## reaction MoH2(Cp)* → MoH2* + (Cp)* on Mo(321)
harmonic transition-state theory on r2SCAN+rVV10//rev-vdW-DF2 results
remark: the same calculation in rev-vdW-DF2 missed its lab check on barriers; the barrier may be far too high, as the path may not begin at the reactant's lowest pose; DFT didn't follow the whole path
log10 of the forward rate constant in s⁻¹ (200 °C): -1.7
log10 of the forward rate constant in s⁻¹ (300 °C): 1.2
log10 of the forward rate constant in s⁻¹ (400 °C): 3.1
log10 of the backward rate constant in s⁻¹ (300 °C, per site at unit coverages): -0.6

## reaction Ti(NH3)CpCl3* → Ti(NH3)CpCl2* + Cl* on N/Ti-terminated TiN(100)
harmonic transition-state theory on RPBE//rev-vdW-DF2 results
log10 of the forward rate constant in s⁻¹ (200 °C): 8.0
log10 of the forward rate constant in s⁻¹ (300 °C): 9.0
log10 of the forward rate constant in s⁻¹ (400 °C): 9.7
log10 of the backward rate constant in s⁻¹ (300 °C, per site at unit coverages): 13.1

## CH2C(CH2)CHO* → CH2C(CH2)CO* + H* on Ru(10-11)
harmonic transition-state theory on rev-vdW-DF2 results
remark: this method missed its lab check on barriers
log10 of the forward rate constant in s⁻¹ (200 °C): 8.5
log10 of the forward rate constant in s⁻¹ (300 °C): 9.3
log10 of the forward rate constant in s⁻¹ (400 °C): 9.8
log10 of the backward rate constant in s⁻¹ (300 °C, per site at unit coverages): 7.0

## (CH3)3CNH2* → CH3C(CH2)(CH3)NH2* + H* on Ni(111)
harmonic transition-state theory on r2SCAN+rVV10//rev-vdW-DF2 results
remark: the same calculation in rev-vdW-DF2 missed its lab check on barriers
log10 of the forward rate constant in s⁻¹ (200 °C): 5.4
log10 of the forward rate constant in s⁻¹ (300 °C): 6.6
log10 of the forward rate constant in s⁻¹ (400 °C): 7.5
log10 of the backward rate constant in s⁻¹ (300 °C, per site at unit coverages): 6.6
log10 of the reaction probability per collision from the gas (300 °C): -0.1

## NO* ⟶ N* + O* dissociation on the Si-terminated (111) facet of TiSi2 (C54 phase)
harmonic transition-state theory on r2SCAN+rVV10//rev-vdW-DF2 results
remark: the same calculation in rev-vdW-DF2 missed its lab check on barriers
log10 of the forward rate constant in s⁻¹ (200 °C): 12.3
log10 of the forward rate constant in s⁻¹ (300 °C): 12.4
log10 of the forward rate constant in s⁻¹ (400 °C): 12.5
log10 of the backward rate constant in s⁻¹ (300 °C, per site at unit coverages): -16.4

## dissociation of adsorbed TiI3 into adsorbed TiI2 and I on the Si/Ti-terminated Ti5Si3(0001) surface
harmonic transition-state theory on optB88-vdW//rev-vdW-DF2 results
remark: the same calculation in rev-vdW-DF2 missed its lab check on barriers; the saddle is mainly another motion than the bond's breaking
log10 of the forward rate constant in s⁻¹ (200 °C): 11.7
log10 of the forward rate constant in s⁻¹ (300 °C): 11.8
log10 of the forward rate constant in s⁻¹ (400 °C): 11.9

## TiCl4* + AlCl2* ⟶ AlCl3* + TiCl3* step at the Al-terminated γ-TiAl (110) slab
harmonic transition-state theory on optB88-vdW//rev-vdW-DF2 results
remark: the same calculation in rev-vdW-DF2 missed its lab check on barriers
log10 of the forward rate constant in s⁻¹ (200 °C, per site at unit coverages): 8.5
log10 of the forward rate constant in s⁻¹ (300 °C, per site at unit coverages): 9.2
log10 of the forward rate constant in s⁻¹ (400 °C, per site at unit coverages): 9.7
log10 of the backward rate constant in s⁻¹ (300 °C, per site at unit coverages): 11.3

## the reaction CH3CH* + O* → CH2CH* + OH* on Cu(111)
harmonic transition-state theory on optB88-vdW//rev-vdW-DF2 results
remark: the same calculation in rev-vdW-DF2 missed its lab check on barriers
log10 of the forward rate constant in s⁻¹ (200 °C, per site at unit coverages): 7.1
log10 of the forward rate constant in s⁻¹ (300 °C, per site at unit coverages): 8.0
log10 of the forward rate constant in s⁻¹ (400 °C, per site at unit coverages): 8.7
log10 of the backward rate constant in s⁻¹ (300 °C, per site at unit coverages): 4.2

## elementary step IrF* + H* ⟶ Ir* + HF* on Al/Ir-terminated IrAl(110)
harmonic transition-state theory on rev-vdW-DF2 results
remark: this method missed its lab check on barriers; the saddle is only one stage's, and another may be higher; DFT didn't follow the whole path
log10 of the forward rate constant in s⁻¹ (200 °C, per site at unit coverages): -1.3
log10 of the forward rate constant in s⁻¹ (300 °C, per site at unit coverages): 1.0
log10 of the forward rate constant in s⁻¹ (400 °C, per site at unit coverages): 2.7
log10 of the backward rate constant in s⁻¹ (300 °C, per site at unit coverages): 11.6

## reaction Mo(Cp)* → Mo(cyclo[CCHCHCHCH])* + H* on Si-terminated Mo3Si(110)
harmonic transition-state theory on RPBE//rev-vdW-DF2 results
log10 of the forward rate constant in s⁻¹ (200 °C): -5.8
log10 of the forward rate constant in s⁻¹ (300 °C): -2.7
log10 of the forward rate constant in s⁻¹ (400 °C): -0.5
log10 of the backward rate constant in s⁻¹ (300 °C, per site at unit coverages): 4.8

## dissociation of adsorbed CH3CHCH2 into adsorbed CH3CHCH and H on the Al/Co-terminated CoAl(110) surface
harmonic transition-state theory on optB88-vdW//rev-vdW-DF2 results
remark: the same calculation in rev-vdW-DF2 missed its lab check on barriers
log10 of the forward rate constant in s⁻¹ (200 °C): 11.1
log10 of the forward rate constant in s⁻¹ (300 °C): 11.6
log10 of the forward rate constant in s⁻¹ (400 °C): 11.9
log10 of the backward rate constant in s⁻¹ (300 °C, per site at unit coverages): 8.3
log10 of the reaction probability per collision from the gas (300 °C): 0.0

## Cl loss from TaNCl3* to give TaNCl2* and Cl* on the N-terminated (10-11) facet of epsilon-TaN
harmonic transition-state theory on r2SCAN+rVV10//rev-vdW-DF2 results
remark: the same calculation in rev-vdW-DF2 missed its lab check on barriers
log10 of the forward rate constant in s⁻¹ (200 °C): 12.3
log10 of the forward rate constant in s⁻¹ (300 °C): 12.3
log10 of the forward rate constant in s⁻¹ (400 °C): 12.3
log10 of the backward rate constant in s⁻¹ (300 °C, per site at unit coverages): 5.3

## Al(C2H5)2* + ScI3* → Al(C2H5)2I* + ScI2* on Al3Sc(111) (Al/Sc termination)
harmonic transition-state theory on rev-vdW-DF2 results
remark: this method missed its lab check on barriers; a lower path, on which other bonds change too, may exist
log10 of the forward rate constant in s⁻¹ (200 °C, per site at unit coverages): -0.6
log10 of the forward rate constant in s⁻¹ (300 °C, per site at unit coverages): 1.7
log10 of the forward rate constant in s⁻¹ (400 °C, per site at unit coverages): 3.3

## AlH(CH3)Cl(a) → AlHCl(a) + CH3(a) at the Al-terminated Al3Ta(110) surface
harmonic transition-state theory on rev-vdW-DF2 results
remark: this method missed its lab check on barriers
log10 of the forward rate constant in s⁻¹ (200 °C): 4.7
log10 of the forward rate constant in s⁻¹ (300 °C): 6.1
log10 of the forward rate constant in s⁻¹ (400 °C): 7.1
log10 of the backward rate constant in s⁻¹ (300 °C, per site at unit coverages): 11.4
log10 of the reaction probability per collision from the gas (300 °C): 0.0

## I-precovered Ir(111) (6.8 × 10¹⁴ I cm⁻²): H2* → 2 H*, surface cell area 1.03 nm²
harmonic transition-state theory on r2SCAN+rVV10//rev-vdW-DF2 results
remark: the same calculation in rev-vdW-DF2 missed its lab check on clean surfaces' barriers; an adsorbed state may be short-lived; getting through the layer probably has a higher barrier; no saddle was found on the path
log10 of the forward rate constant in s⁻¹ (200 °C): 9.6
log10 of the forward rate constant in s⁻¹ (300 °C): 9.8
log10 of the forward rate constant in s⁻¹ (400 °C): 9.9

## reaction Si2Cl6* → 2 SiCl3* on Si-terminated hexagonal MoSi2(10-11)
harmonic transition-state theory on r2SCAN+rVV10//rev-vdW-DF2 results
remark: the same calculation in rev-vdW-DF2 missed its lab check on barriers; a lower path, on which other bonds change too, may exist; only an estimate, as no saddle converged
log10 of the forward rate constant in s⁻¹ (200 °C): -3.2
log10 of the forward rate constant in s⁻¹ (300 °C): -0.3
log10 of the forward rate constant in s⁻¹ (400 °C): 1.7
log10 of the backward rate constant in s⁻¹ (300 °C, per site at unit coverages): -7.2
log10 of the reaction probability per collision from the gas (300 °C): -12.8

## the reaction NH2NH* → NH2* + NH* on Rh(211)
harmonic transition-state theory on RPBE//rev-vdW-DF2 results
log10 of the forward rate constant in s⁻¹ (200 °C): 8.2
log10 of the forward rate constant in s⁻¹ (300 °C): 9.2
log10 of the forward rate constant in s⁻¹ (400 °C): 9.9
log10 of the backward rate constant in s⁻¹ (300 °C, per site at unit coverages): -5.6

## CH3NCH(ads) → CH2NCH(ads) + H(ads) on NiSi(010) (Ni/Si termination, b < a < c)
harmonic transition-state theory on optB88-vdW//rev-vdW-DF2 results
remark: the same calculation in rev-vdW-DF2 missed its lab check on barriers
log10 of the forward rate constant in s⁻¹ (200 °C): 5.1
log10 of the forward rate constant in s⁻¹ (300 °C): 6.3
log10 of the forward rate constant in s⁻¹ (400 °C): 7.1
log10 of the backward rate constant in s⁻¹ (300 °C, per site at unit coverages): 7.2

## dissociation of adsorbed SiI4 into SiI3* and I* on Si-terminated CoSi2(111)
harmonic transition-state theory on optB88-vdW//rev-vdW-DF2 results
remark: the same calculation in rev-vdW-DF2 missed its lab check on barriers
log10 of the forward rate constant in s⁻¹ (200 °C): 10.5
log10 of the forward rate constant in s⁻¹ (300 °C): 10.9
log10 of the forward rate constant in s⁻¹ (400 °C): 11.3
log10 of the backward rate constant in s⁻¹ (300 °C, per site at unit coverages): -0.8
log10 of the reaction probability per collision from the gas (300 °C): 0.0

## W(CH3NCH2)* → W* + CH3NCH2* on Si-terminated WSi2(112) in its tetragonal structure
harmonic transition-state theory on RPBE//rev-vdW-DF2 results
remark: an earlier saddle may be higher
log10 of the forward rate constant in s⁻¹ (200 °C): -4.4
log10 of the forward rate constant in s⁻¹ (300 °C): -1.3
log10 of the forward rate constant in s⁻¹ (400 °C): 0.9

## reaction Hf(MeCp)(NH2)* → Hf(MeCp)(NH)* + H* on Hf/N-terminated HfN(100)
harmonic transition-state theory on rev-vdW-DF2 results
remark: this method missed its lab check on barriers; the program warned about an electronic state; the barrier may be too low, as DFT didn't follow the whole path
log10 of the forward rate constant in s⁻¹ (200 °C): 6.5
log10 of the forward rate constant in s⁻¹ (300 °C): 7.6
log10 of the forward rate constant in s⁻¹ (400 °C): 8.3
log10 of the backward rate constant in s⁻¹ (300 °C, per site at unit coverages): 4.4

## dissociation of Al(N(CH3)2)3I* into Al(N(CH3)2)2I* and N(CH3)2* on Al-terminated Al3Ti(110)
harmonic transition-state theory on rev-vdW-DF2 results
remark: this method missed its lab check on barriers
log10 of the forward rate constant in s⁻¹ (200 °C): 9.1
log10 of the forward rate constant in s⁻¹ (300 °C): 9.8
log10 of the forward rate constant in s⁻¹ (400 °C): 10.3
log10 of the backward rate constant in s⁻¹ (300 °C, per site at unit coverages): -0.1

## bond scission in CCC* to give C2* and C* on the RhSi(011) slab terminated by Si atoms (structure type MnP, bulk cell with b < a < c)
harmonic transition-state theory on r2SCAN+rVV10//rev-vdW-DF2 results
remark: the same calculation in rev-vdW-DF2 missed its lab check on barriers
log10 of the forward rate constant in s⁻¹ (200 °C): -11.8
log10 of the forward rate constant in s⁻¹ (300 °C): -7.5
log10 of the forward rate constant in s⁻¹ (400 °C): -4.4
log10 of the backward rate constant in s⁻¹ (300 °C, per site at unit coverages): -1.3

## the reaction Mo(NH3)Cl2* → Mo(NH3)Cl* + Cl* on Mo/N-terminated β-Mo2N(001)
harmonic transition-state theory on r2SCAN+rVV10//rev-vdW-DF2 results
remark: the same calculation in rev-vdW-DF2 missed its lab check on barriers
log10 of the forward rate constant in s⁻¹ (200 °C): 8.8
log10 of the forward rate constant in s⁻¹ (300 °C): 9.5
log10 of the forward rate constant in s⁻¹ (400 °C): 10.1
log10 of the backward rate constant in s⁻¹ (300 °C, per site at unit coverages): 12.2

## the reaction CH2CH* → CH2* + CH* on Co(0001)
harmonic transition-state theory on r2SCAN+rVV10//rev-vdW-DF2 results
remark: the same calculation in rev-vdW-DF2 missed its lab check on barriers
log10 of the forward rate constant in s⁻¹ (200 °C): 4.2
log10 of the forward rate constant in s⁻¹ (300 °C): 5.7
log10 of the forward rate constant in s⁻¹ (400 °C): 6.8
log10 of the backward rate constant in s⁻¹ (300 °C, per site at unit coverages): 8.8

## surface reaction Al(N(CH3)2)2Cl(ads) → Al(N(CH3)2)2(ads) + Cl(ads) on RuAl(100) with Al termination
harmonic transition-state theory on rev-vdW-DF2 results
remark: this method missed its lab check on barriers
log10 of the forward rate constant in s⁻¹ (200 °C): 6.2
log10 of the forward rate constant in s⁻¹ (300 °C): 7.4
log10 of the forward rate constant in s⁻¹ (400 °C): 8.3
log10 of the backward rate constant in s⁻¹ (300 °C, per site at unit coverages): 11.0
log10 of the reaction probability per collision from the gas (300 °C): 0.0

## CO2* -> CO* + O* on δ-Ni2Si(100) with Ni termination, in the b < a < c setting
harmonic transition-state theory on r2SCAN+rVV10//rev-vdW-DF2 results
remark: the same calculation in rev-vdW-DF2 missed its lab check on barriers
log10 of the forward rate constant in s⁻¹ (200 °C): 6.6
log10 of the forward rate constant in s⁻¹ (300 °C): 7.7
log10 of the forward rate constant in s⁻¹ (400 °C): 8.5
log10 of the backward rate constant in s⁻¹ (300 °C, per site at unit coverages): -1.5
log10 of the reaction probability per collision from the gas (300 °C): -2.6

## the reaction Al(CH3CH(CH2)CH3)3* → Al(CH3CH(CH2)CH3)2* + CH3CH(CH2)CH3* on Al/Ni-terminated NiAl(110) precovered with 3.0 (Cp) per nm², 1.64 nm² cell
harmonic transition-state theory on RPBE//rev-vdW-DF2 results
remark: it may split as it lands; the barrier may be too high, as the path starts above the reactants' lowest state; the saddle has no imaginary mode on a rigid slab; may be too fast, as any rise to the separated fragments isn't counted; the reactant is unbound in this method, so this means little
log10 of the forward rate constant in s⁻¹ (200 °C): -21.6
log10 of the forward rate constant in s⁻¹ (300 °C): -16.0
log10 of the forward rate constant in s⁻¹ (400 °C): -12.1

## the reaction CH3C* → CH2C* + H* on Si-terminated TiSi(210) (axes b < c < a)
harmonic transition-state theory on r2SCAN+rVV10//rev-vdW-DF2 results
remark: the same calculation in rev-vdW-DF2 missed its lab check on barriers
log10 of the forward rate constant in s⁻¹ (200 °C): 7.1
log10 of the forward rate constant in s⁻¹ (300 °C): 8.1
log10 of the forward rate constant in s⁻¹ (400 °C): 8.9
log10 of the backward rate constant in s⁻¹ (300 °C, per site at unit coverages): 10.5

## SiClCH3* ⟶ CH3* + SiCl* dissociation on the mixed Ru/Si-terminated (110) facet of RuSi (CsCl type)
harmonic transition-state theory on optB88-vdW//rev-vdW-DF2 results
remark: the same calculation in rev-vdW-DF2 missed its lab check on barriers
log10 of the forward rate constant in s⁻¹ (200 °C): 0.3
log10 of the forward rate constant in s⁻¹ (300 °C): 2.5
log10 of the forward rate constant in s⁻¹ (400 °C): 4.0
log10 of the backward rate constant in s⁻¹ (300 °C, per site at unit coverages): 8.9

## reaction Al(CH3CH(CH2)CH3)(dmap)* → Al(CH3CH(CH2)CH3)* + dmap* on Al-terminated θ-CuAl2(001), dmap: 1-dimethylamino-2-propoxide
harmonic transition-state theory on optB88-vdW//rev-vdW-DF2 results
remark: the same calculation in rev-vdW-DF2 missed its lab check on barriers; DFT didn't follow the whole path
log10 of the forward rate constant in s⁻¹ (200 °C): 2.2
log10 of the forward rate constant in s⁻¹ (300 °C): 4.1
log10 of the forward rate constant in s⁻¹ (400 °C): 5.4
log10 of the backward rate constant in s⁻¹ (300 °C, per site at unit coverages): 6.7

## AlI* + H* → Al* + HI* on Al/Rh-terminated RhAl(110)
harmonic transition-state theory on r2SCAN+rVV10//rev-vdW-DF2 results
remark: the same calculation in rev-vdW-DF2 missed its lab check on barriers; probably too high; only an estimate, as no saddle converged
log10 of the forward rate constant in s⁻¹ (200 °C, per site at unit coverages): -14.2
log10 of the forward rate constant in s⁻¹ (300 °C, per site at unit coverages): -9.1
log10 of the forward rate constant in s⁻¹ (400 °C, per site at unit coverages): -5.6
log10 of the backward rate constant in s⁻¹ (300 °C, per site at unit coverages): 8.4